{"formula": "MgS₃Zn₂", "sg": "P31m, No. 157", "xc": "r2SCAN", "cell length a [Å]": 6.711, "unit-cell parameter c [Å]": 6.325}